Crystal	Symmetry	Case	Theory	Remark	Result
Cs2AlF5	P4/mmm	-	r2SCAN	-	hole effective mass m_h* harmonically averaged over directions 4.171 m0; arithmetic mean of the Voigt and Reuss shear moduli 17.08 GPa; VRH Young's modulus 42.95 GPa; elastic modulus C11 51.96 GPa; elastic modulus C12 5.74 GPa; elastic modulus C13 20.14 GPa
SrMg5Te5Se	Cm	-	PBEsol	-	hole effective mass m_h* harmonically averaged over directions 0.317 m0; formation energy referenced to the C2/m phases of SrMg5Te6 and SrMg5Se6 11.04 meV per atom
Ta2WMoO11	R3m	nanosheet, 2-layer slab	HSE06	doubtful	hole effective mass m_h* harmonically averaged over directions 1.468 m0
MgZn5O6	C2/m	-	PBEsol	doubtful	hole effective mass m_h* harmonically averaged over directions 0.813 m0